Simulation summary

GGA-PBEsol predicts that neutral Vac(O) (site 3 of 5) in Ca2 Mn1 O7 V1 (Cm) (33 atoms per supercell) has a net spin magnetic moment per cell of 8 Bohr magnetons and a largest atomic spin magnetic moment of 2.168 Bohr magnetons. r2SCAN+D3(BJ) gives a neutral Li vacancy in LiBr (F-43m) (54-atom cell) a net spin magnetic moment per cell of 1 Bohr magnetons and a largest atomic spin magnetic moment of 0.149 Bohr magnetons. BLYP gives Na(Sr) (4-fold site) in strontium hafnate (Cmcm) (Na doping level: 25%) a net spin magnetic moment per cell of 0.925 Bohr magnetons and a largest atomic spin magnetic moment of 0.108 Bohr magnetons. r²SCAN gives Cu substituting for Mg (site 2 of 2) in Mg6CdZnO8 (Cmmm) (1 in 12) a net spin magnetic moment per cell of 1 Bohr magnetons and a largest atomic spin magnetic moment of 0.668 Bohr magnetons. GGA-PBEsol gives Mn(Sn) in strontium orthostannate (Cmce) (substitution level 1/4) a net spin magnetic moment per cell of 3 Bohr magnetons and a largest atomic spin magnetic moment of 2.511 Bohr magnetons. LDA gives neutral V(S) (site 6 of 7) in Hf2 S7 Se1 Zr2 (P3m1) (48 atoms per supercell) (remark: doubtful: the moment doesn't fit the electron count, so bands are partly filled on this k-mesh) a net spin magnetic moment per cell of 1.658 Bohr magnetons and a largest atomic spin magnetic moment of 0.382 Bohr magnetons. r²SCAN gives a neutral P vacancy in B3N2P (C222) (72-atom cell) a net spin magnetic moment per cell of 1 Bohr magnetons and a largest atomic spin magnetic moment of 0.137 Bohr magnetons. GGA-PBEsol predicts that Er(Nb) in monoclinic wolframite scandium niobate (substitution level 1/4) has a net spin magnetic moment per cell of 5 Bohr magnetons and a largest atomic spin magnetic moment of 3.126 Bohr magnetons. r²SCAN gives Cd(Al) in Al1 K3 O3 (C2/m) (substitution level 1/4) a net spin magnetic moment per cell of 1 Bohr magnetons and a largest atomic spin magnetic moment of 0.389 Bohr magnetons. GGA-PBEsol predicts that a neutral Ta vacancy (site 1 of 3) in Ta5Mo4Fe (P4/mmm) (40-atom cell) (remark: doubtful) has a net spin magnetic moment per cell of 2.032 Bohr magnetons. GGA-PBEsol gives neutral Cu(Cr) in cuprous chromite (C2/m) (32 atoms per supercell) a net spin magnetic moment per cell of 3 Bohr magnetons and a largest atomic spin magnetic moment of 2.625 Bohr magnetons. LDA gives Te substituting for B in zinc-blende BP (F-43m) (1 in 27) (remark: doubtful) a net spin magnetic moment per cell of 0.000 Bohr magnetons and a largest atomic spin magnetic moment of 0.000 Bohr magnetons.